{"compound": "orthorhombic KAgO₂", "space_group": "Pmmm", "method": "r2SCAN shifted to the HSE06 gap", "real part of the refractive index for E ∥ a at 589 nm": 2.69, "refractive index along the b axis at 589 nm": 1.71, "refractive index for 589 nm light polarised parallel to the c-axis": 2.43}